{"compound": "(PCl₄)(Cl₂)(Br₃)", "space_group": "P1, #1", "method": "r²SCAN+D4", "mean atomic volume [Å³/atom]": 31.6}
{"compound": "Li2SnTeI2", "space_group": "I4/mmm", "method": "r²SCAN+rVV10", "mean atomic volume [Å³/atom]": 29.2}
{"compound": "LiLaEuTe₃", "space_group": "Cmcm, #63", "method": "DFT (PBE)", "mean atomic volume [Å³/atom]": 32.7}
{"compound": "LiMg₂GaS₄", "space_group": "I4̄, #82", "method": "HSEsol", "mean atomic volume [Å³/atom]": 20.9}